Simulation summary

Ta substituting for Ti at the (113) twin boundary in C54 TiSi2, substituting for Ti 1.2 Å from the boundary plane, one solute atom per 0.72 nm², with a the shortest axis and c the longest by DFT (r2SCAN) (remark: not checked against measurements) -> solute segregation energy, referenced to a substitutional site in bulk TiSi2 (negative values favour segregation) 0.24 eV